Q: What does r2SCAN+rVV10 give for a surface W atom (bonded to 10 W, and to Si of the adsorbate; level with the adsorbate-free surface's top heavy atom) beside intact adsorbed SiH2Cl2 on W(110) (clean surface) (adsorbate coverage of 0.88 per nm²) (remark: at best metastable, as a reacted form is lower)?
A: The shortest bond length W-W is 2.69 Å, the longest bond length W-W is 3.16 Å and the bond length W-Si (to the adsorbate) is 3.06 Å.